formula & space group & case & theory & remark & formation energy [eV] \\
\hline
GaAl2As3 & Cc & neutral Al vacancy, site 4a at 0.0 0.25 0.5, Al-rich & r2SCAN meta-GGA & - & 4.48 \\
orthorhombic LaGaO3 & #62 & neutral oxygen monovacancy (V_{O}), site 8d at 0.23 0.54 0.73, O-rich & r2SCAN meta-GGA & - & 5.66 \\
strontium palladium silicide (SrPd2Si2) & #139 & neutral silicon monovacancy (V_{Si}), Si-rich & r2SCAN meta-GGA & - & 1.38 \\
3R-MoS2 & #160 & neutral sulfur monovacancy (V_{S}), site 3a at 0 0 0.25, S-rich & r2SCAN+rVV10 & - & 3.06 \\
LaYRu2Ga2 intermetallic & #164 & neutral ruthenium monovacancy (V_{Ru}), Ru-rich & r2SCAN meta-GGA & Another defect let the crystal relax to a form that is 5 meV per atom lower, so the crystal may be unstable, though in a metal so small a gain may come from the sampling of k-points & 0.45 \\
calcium palladium fluoride (CaPdF4) & #140 & neutral fluorine monovacancy (V_{F}), F-rich & r2SCAN meta-GGA & - & 4.08 \\
Sc3Cu2Al intermetallic & #123 & neutral copper monovacancy (V_{Cu}), Cu-rich & r2SCAN meta-GGA & - & 1.12 \\
uranium iron boride (UFe2B6) & #71 & neutral uranium monovacancy (V_{U}), U-rich & r2SCAN meta-GGA & - & 3.43 \\
palladium telluride (Pd13Te3) & #227 & neutral tellurium monovacancy (V_{Te}), site 16c at 0 0 0, Te-rich & r2SCAN meta-GGA & ends as Pd on Te's site beside a vacancy of Pd & 1.92 \\
Sm11Ni4In9 intermetallic & #65 & neutral samarium monovacancy (V_{Sm}), site 4i at 0 0.16 0, Sm-rich & r2SCAN meta-GGA & - & 1.76 \\
Ca3Al3SbSi2O14 & P321 & neutral Sb vacancy, Sb-rich & r2SCAN meta-GGA & - & 10.98 \\
n = 2 Ruddlesden–Popper Sr3Ti2O7 & - & neutral oxygen monovacancy (V_{O}), site 2b at 0 0 0.5, O-rich & r2SCAN meta-GGA & - & 4.52 \\
SrBi6O4(PO4)4 & P-1 & neutral O vacancy, site 2i at 0.32 0.91 0.9, O-rich & r2SCAN meta-GGA & - & 3.92 \\
thallium bismuth telluride (TlBiTe2) & #166 & neutral thallium monovacancy (V_{Tl}), Tl-rich & r2SCAN+rVV10 & - & 1.03 \\
Gd2S3-type Sc2O3 & - & neutral scandium monovacancy (V_{Sc}), site 4c at 0.18 0.25 0.2, Sc-rich & r2SCAN meta-GGA & - & 11.94 \\
lacunar spinel AlMo4S8 & #216 & neutral molybdenum monovacancy (V_{Mo}), Mo-rich & r2SCAN meta-GGA & - & 2.91 \\
Hf3GeO8 & #215 & neutral oxygen monovacancy (V_{O}), site 4e at 0.2 0.2 0.2, O-rich & r2SCAN meta-GGA & - & 4.59 \\
orthorhombic CaZrO3 & - & neutral calcium monovacancy (V_{Ca}), Ca-rich & r2SCAN meta-GGA & - & 9.94 \\
cuprostibite (Cu2Sb) & - & neutral antimony monovacancy (V_{Sb}), Sb-rich & r2SCAN meta-GGA & ends as Cu on Sb's site beside a vacancy of Cu & 0.80 \\
barium molybdenum telluride (BaMo3Te3) & #176 & neutral molybdenum monovacancy (V_{Mo}), Mo-rich & r2SCAN+rVV10 & - & 0.25 \\
cobalt platinum sulfide (CoPt2S4) & #74 & neutral cobalt monovacancy (V_{Co}), Co-rich & r2SCAN meta-GGA & - & 2.52 \\
Zn4TeSe3 & P-43m & neutral Te vacancy, Te-rich & r2SCAN+rVV10 & - & 3.38 \\
barium iridium oxide (BaIrO3) & #15 & neutral barium monovacancy (V_{Ba}), site 8f at 0.01 0.33 0.59, Ba-rich & r2SCAN meta-GGA & - & 6.46 \\
Ba2Bi2O7 & Imma & neutral Bi vacancy, site 4b at 0 0 0.5, Bi-rich & r2SCAN meta-GGA & - & 7.09 \\